DFT results

anatase TiO2, Cr(Ti) defect, net spin 2 μB at charge +2 and 1 μB at charge +1 | DFT (r2SCAN) (remark: the same atoms are lower as another defect; the spin is unsure) | configuration coordinate displacement ΔQ for the +2/+1 transition 1.94 amu^½ Å | maximum atomic displacement between charge states +2 and +1 0.16 angstrom
4H-SiC, vanadium atom occupying a Si lattice site next to the C vacancy, on the hexagonal site of C and the hexagonal site of Si, net spin 1 μB at charge 0 and 0 μB at charge -1 | hybrid DFT (HSE06) (remark: the spin is unsure) | configuration coordinate displacement ΔQ for the 0/-1 transition 1.62 amu^½ Å | maximum atomic displacement between charge states 0 and -1 0.13 angstrom
α-Al2O3 (R-3c, #167), Ge(Al) defect, net spin 0 μB at charge -1 and 1 μB at charge -2 | hybrid DFT (HSE06) (remark: one charge is never the lowest (negative U)) | configuration coordinate displacement ΔQ for the -1/-2 transition 4.42 amu^½ Å | maximum atomic displacement between charge states -1 and -2 0.48 angstrom
3C-GaP, H(i) defect, net spin 0 μB at charge +1 and 1 μB at charge 0, in a metastable form at charge +1 | DFT (r2SCAN) (remark: one charge is never the lowest (negative U)) | configuration coordinate displacement ΔQ for the +1/0 transition 3.25 amu^½ Å | maximum atomic displacement between charge states +1 and 0 0.36 angstrom
beta-Si3N4 (P63/m, #176), C(Si) defect, net spin 1 μB at charge -3 and 0 μB at charge -4 | DD-r2SCAN (remark: one charge is never the lowest (negative U); it has rearranged away from the named sites; the same atoms are lower as another defect; an unsure charge correction) | configuration coordinate displacement ΔQ for the -3/-4 transition 4.96 amu^½ Å | maximum atomic displacement between charge states -3 and -4 0.58 angstrom
wurtzite BeO (P63mc), vacancy of O, net spin 1 μB at charge +1 and 0 μB at charge 0 | hybrid DFT (HSE06) | configuration coordinate displacement ΔQ for the +1/0 transition 1.47 amu^½ Å | maximum atomic displacement between charge states +1 and 0 0.28 angstrom
rutile SnO2 (P42/mnm), Mo on Sn's site, net spin 0 μB at charge +2 and 1 μB at charge +1 | DD-r2SCAN | configuration coordinate displacement ΔQ for the +2/+1 transition 1.92 amu^½ Å | maximum atomic displacement between charge states +2 and +1 0.10 angstrom
monoclinic HfO2 (P21/c, #14), W(Hf)–H(i) complex, net spin 2 μB at charge -1 and 1 μB at charge -2, in a metastable form at charge -1 | DD-r2SCAN | configuration coordinate displacement ΔQ for the -1/-2 transition 5.74 amu^½ Å | maximum atomic displacement between charge states -1 and -2 0.55 angstrom
oxygen vacancy close to the interface between amorphous SiO2 and (-201) β-Ga2O3, 1.7 Å into the β-Ga2O3 from interface 1, at a site bonded to 3 Ga | hybrid DFT (HSE06) (remark: one site in one model; a nearby site is lower; a lower state of another sort isn't counted; not converged with the cell's size; this method missed its lab check; includes rebonding) | configuration coordinate displacement ΔQ for the +2/0 transition 14.4 amu^½ Å
Zn-on-Hf substitutional defect near the amorphous HfO2/amorphous In3GaZn2O8 heterointerface, 2.0 Å into the amorphous HfO2 from interface 1, at a site bonded to 8 O | hybrid DFT (HSE06) (remark: one site in one model; a metastable level; involves a charge at which the stack's own anions bond to each other; not converged with the cell's size; this method missed its lab check; includes rebonding) | configuration coordinate displacement ΔQ for the +2/+1 transition 13.5 amu^½ Å
beta-Ga2O3 (C2/m, #12), Li(Ga)–H(i) complex, on the Ga site with 4 O neighbours at a mean 1.84 Å, net spin 2 μB at charge +1 and 1 μB at charge 0 | DD-r2SCAN | configuration coordinate displacement ΔQ for the +1/0 transition 2.40 amu^½ Å | maximum atomic displacement between charge states +1 and 0 0.20 angstrom
tetragonal SrTiO3, Hg(Ti) defect, net spin 1 μB at charge +1 and 0 μB at charge 0, in a metastable form at charge +1 | hybrid DFT (HSE06) (remark: one charge is never the lowest (negative U); depends on the cell's size; may include a distortion of the host itself) | configuration coordinate displacement ΔQ for the +1/0 transition 4.75 amu^½ Å | maximum atomic displacement between charge states +1 and 0 0.33 angstrom
N on O's site near the interface of SiO2 on Si(001), 0.5 Å into the amorphous SiO2 from interface 2, at a site bonded to 2 Si | hybrid DFT (HSE06) (remark: one site in one model; one charge is only metastable; includes a wider rearrangement of the stack; this method missed its lab check; includes rebonding) | configuration coordinate displacement ΔQ for the +1/0 transition 15.6 amu^½ Å
wurtzite AlN (P63mc), Hf on Al's site, net spin 1 μB at charge 0 and 2 μB at charge -1 | DD-r2SCAN (remark: the spin is unsure) | configuration coordinate displacement ΔQ for the 0/-1 transition 2.44 amu^½ Å | maximum atomic displacement between charge states 0 and -1 0.15 angstrom
diamond (C), Si(C)–H(i) complex, net spin 0 μB at charge +1 and 1 μB at charge 0, in a metastable form at charge +1 | DFT (r2SCAN) (remark: the pair isn't bound at some charges) | configuration coordinate displacement ΔQ for the +1/0 transition 2.51 amu^½ Å | maximum atomic displacement between charge states +1 and 0 1.19 angstrom
arsenic vacancy (V_As) in the vicinity of the HfO2/GaAs(110) interface, 7.1 Å into the GaAs from interface 1, the upper (110) face of GaAs against HfO2, at a site bonded to 4 Ga | hybrid DFT (HSE06) (remark: one site in one model; this method missed its lab check; includes rebonding) | configuration coordinate displacement ΔQ for the +1/-1 transition 16.9 amu^½ Å
interstitial H near the interface of amorphous La2O3 on amorphous SiO2, 3.5 Å into the amorphous SiO2 from interface 2, bonded to 1 O at charge +1, bonded to 1 Si at charge -1 | hybrid DFT (HSE06) (remark: one site in one model; a metastable level; its depth differs with its charge; this method missed its lab check; includes rebonding) | configuration coordinate displacement ΔQ for the 0/-1 transition 9.6 amu^½ Å
wurtzite GaN (P63mc), F on N's site next to Ge on Ga's site, net spin 1 μB at charge +2 and 0 μB at charge +1 | DFT (r2SCAN) (remark: one charge is never the lowest (negative U); the pair isn't bound at some charges) | configuration coordinate displacement ΔQ for the +2/+1 transition 2.70 amu^½ Å | maximum atomic displacement between charge states +2 and +1 0.34 angstrom
O_i near the a-Al2O3/a-InGaZnO4 interface, 0.5 Å into the amorphous InGaZnO4 from interface 2, bonded to 1 O + 1 Zn at charge +2, bonded to 1 Al + 2 In + 1 Zn at charge -2 | hybrid DFT (HSE06) (remark: one site in one model; a metastable level; the glass itself may hold the carrier; not converged with the cell's size; its depth differs with its charge; this method missed its lab check; includes rebonding) | configuration coordinate displacement ΔQ for the 0/-1 transition 21.9 amu^½ Å
2H-MoS2 (P63/mmc), vacancy of S, net spin 0 μB at charge 0 and 1 μB at charge -1 | DFT (r2SCAN) (remark: may be a broken-symmetry spin state) | configuration coordinate displacement ΔQ for the 0/-1 transition 1.22 amu^½ Å | maximum atomic displacement between charge states 0 and -1 0.07 angstrom
zinc-blende GaAs (F-43m), O on As's site next to a vacancy of As, net spin 0 μB at charge +2 and 1 μB at charge +1, in a metastable form at charge +2 | HISS (remark: one charge is never the lowest (negative U)) | configuration coordinate displacement ΔQ for the +2/+1 transition 6.59 amu^½ Å | maximum atomic displacement between charge states +2 and +1 0.55 angstrom
zircon-type HfSiO4, Bi(Hf) defect, net spin 1 μB at charge 0 and 0 μB at charge -1 | HISS | configuration coordinate displacement ΔQ for the 0/-1 transition 1.56 amu^½ Å | maximum atomic displacement between charge states 0 and -1 0.09 angstrom
interstitial O near the interface of amorphous Al2O3 on amorphous InGaZn4O7, 0.1 Å into the amorphous Al2O3 from interface 1, bonded to 2 O at charge +2, bonded to 2 Al + 3 Zn at charge -2 | hybrid DFT (HSE06) (remark: one site in one model; the glass itself may hold the carrier; not converged with the cell's size; this method missed its lab check; includes rebonding) | configuration coordinate displacement ΔQ for the +2/0 transition 23.3 amu^½ Å
baddeleyite (ZrO2), Se(O) defect, on the O site with 3 Zr neighbours at a mean 2.09 Å, net spin 0 μB at charge +8 and 1 μB at charge +7 | hybrid DFT (HSE06) (remark: it has rearranged away from the named sites; one charge is never the lowest (negative U); an unsure charge correction) | configuration coordinate displacement ΔQ for the +8/+7 transition 4.86 amu^½ Å | maximum atomic displacement between charge states +8 and +7 0.57 angstrom
O interstitial near SiO2 on both polar faces of Al0.25Ga0.75N, 2.4 Å into the Al0.25Ga0.75N from interface 2, the N face, (000-1), of Al0.25Ga0.75N against SiO2, bonded to 2 Al + 2 Ga at charge +2, bonded to 2 Al + 1 Ga at charge -2 | hybrid DFT (HSE06) (remark: one site in one model; includes a wider rearrangement of the stack; not converged with the cell's size; an unsure charge correction; this method missed its lab check; includes rebonding) | configuration coordinate displacement ΔQ for the 0/-2 transition 11.7 amu^½ Å
diamond cubic Si (Fd-3m), C on Si's site next to interstitial Cl, net spin 0 μB at charge +1 and 1 μB at charge 0 | DFT (r2SCAN) | configuration coordinate displacement ΔQ for the +1/0 transition 1.47 amu^½ Å | maximum atomic displacement between charge states +1 and 0 0.20 angstrom
near-interfacial O_i defect in a heterostructure of a-Al2O3 on bixbyite In2O3(001), 7.5 Å into the bixbyite In2O3 from interface 1, bonded to 1 In + 2 O at charge +2, bonded to 4 In at charge -2 | hybrid DFT (HSE06) (remark: one site in one model; not converged with the cell's size; this method missed its lab check; includes rebonding) | configuration coordinate displacement ΔQ for the +2/+1 transition 9.2 amu^½ Å
alpha-quartz SiO2 (P3221, #154), B(i) defect, net spin 0 μB at charge +3 and 1 μB at charge +2 | DFT (r2SCAN) (remark: one charge is never the lowest (negative U); an unsure charge correction) | configuration coordinate displacement ΔQ for the +3/+2 transition 5.21 amu^½ Å | maximum atomic displacement between charge states +3 and +2 0.84 angstrom
O_i near the a-HfO2/a-InGa3Zn2O8 interface, 3.4 Å into the amorphous HfO2 from interface 2, bonded to 2 Hf + 1 O at charge +2, bonded to 3 Hf at charge -2 | hybrid DFT (HSE06) (remark: one site in one model; the glass itself may hold the carrier; includes a wider rearrangement of the stack; not converged with the cell's size; this method missed its lab check; includes rebonding) | configuration coordinate displacement ΔQ for the +2/+1 transition 12.5 amu^½ Å
cubic Y2O3 (Ia-3), Bi on Y's site, on the Y site with 6 O neighbours at a mean 2.28 Å, net spin 0 μB at charge 0 and 1 μB at charge -1 | DD-r2SCAN (remark: one charge is never the lowest (negative U)) | configuration coordinate displacement ΔQ for the 0/-1 transition 4.95 amu^½ Å | maximum atomic displacement between charge states 0 and -1 0.31 angstrom
MgO (Fm-3m), Hf on Mg's site, net spin 1 μB at charge +1 and 2 μB at charge 0 | hybrid DFT (HSE06) | configuration coordinate displacement ΔQ for the +1/0 transition 1.30 amu^½ Å | maximum atomic displacement between charge states +1 and 0 0.11 angstrom
hexagonal La2O3, Sn(La) defect, net spin 1 μB at charge 0 and 0 μB at charge -1 | hybrid DFT (HSE06) (remark: one charge is never the lowest (negative U)) | configuration coordinate displacement ΔQ for the 0/-1 transition 2.92 amu^½ Å | maximum atomic displacement between charge states 0 and -1 0.19 angstrom